Computed values

- CaLa2CoO6 in R-3: DFT (PBEsol) polycrystalline transverse sound velocity 2.727 km s⁻¹, θD^el 393.4 K
- YTaBi2O8 in Imm2: DFT (PBEsol) polycrystalline transverse sound velocity 2.800 km s⁻¹, θD^el 386.7 K
- MgAl2Nb6C3 in Cc: PET-MAD-S 1.6 (machine-learned potential) polycrystalline transverse sound velocity 3.956 km s⁻¹, θD^el 530.9 K
- Hf6SnBi2 in P-62c: DFT (PBEsol) polycrystalline transverse sound velocity 1.375 km s⁻¹, θD^el 164.7 K
- PdNi3 in I4/mmm: DFT (r2SCAN) polycrystalline transverse sound velocity 2.949 km s⁻¹, θD^el 432.3 K
- AgCd2AlSe4 in P1, P1 ordering, 58% unlike pairs: PET-OMat-S (machine-learned potential) polycrystalline transverse sound velocity 1.699 km s⁻¹, θD^el 187.8 K
- TiFeN in P4/nmm: DFT (r2SCAN) polycrystalline transverse sound velocity 4.777 km s⁻¹, θD^el 718.4 K
- Mg2Hg2S3Se in Cmm2: DFT (PBEsol) polycrystalline transverse sound velocity 1.734 km s⁻¹, θD^el 199.7 K
- Li2SnTe3 in Cm, ordered, space group Cm: SevenNet-0 (machine-learned potential) polycrystalline transverse sound velocity 1.158 km s⁻¹, θD^el 121.3 K
- Mn2FeRh2CoAl2 in P-4m2: DFT (PBEsol) polycrystalline transverse sound velocity 3.441 km s⁻¹, θD^el 496.3 K
- Y3GaSe2 in C2/c: PET-OMat-S (machine-learned potential) polycrystalline transverse sound velocity 2.558 km s⁻¹, θD^el 290.3 K
- FeSi2 in C2/m: DFT (r2SCAN) polycrystalline transverse sound velocity 4.963 km s⁻¹, θD^el 713.3 K; vs experiment: FeSi2 (beta, Cmce): Debye temperature 618 K (from Mössbauer f-factor, 300-850 K, Mössbauer spectroscopy)
- Ta5WCo4 in P4/mmm, lattice parameters set to Ta5WMo4 values: DFT (r2SCAN) polycrystalline transverse sound velocity 2.089 km s⁻¹, θD^el 272.5 K
- Ni5Pd in P4/mmm: DFT (r2SCAN) polycrystalline transverse sound velocity 3.089 km s⁻¹, θD^el 457.6 K
- NbB2 (niobium diboride) in P6_3/mmc, lattice parameters set to WB2 values: DFT (PBEsol) (remark: doubtful) polycrystalline transverse sound velocity 6.077 km s⁻¹, θD^el 959.9 K; vs experiment: unstrained NbB2 (P6/mmm): Debye temperature 606 K (calorimetric, low temperature, acoustic modes only convention, low-temperature heat capacity)
- AlNiO3 in R3c, lattice parameters set to TiNiO3 values: DFT (r2SCAN) polycrystalline transverse sound velocity 3.554 km s⁻¹, θD^el 548.1 K